Calculated properties

amorphous InGaZnO4 quenched at 3 K/ps, In atom (neighbours O at 2.03, 2.13, 2.16, 2.22 and 2.29 Å; nearest metal Zn at 3.07 Å; 2.91 Å from the defect) at interstitial H (charge +1; as a hydroxyl; nearest metals Zn at 2.4 Å, Zn at 2.4 Å, In at 2.6 Å, Zn at 2.7 Å and In at 2.9 Å)
functional: DFT (r2SCAN)
remark: such values missed their lab check, which had only other elements; a learned potential made the glass
C_Q (e²qQ/h) of ¹¹⁵In: -263 MHz
η (EFG): 0.62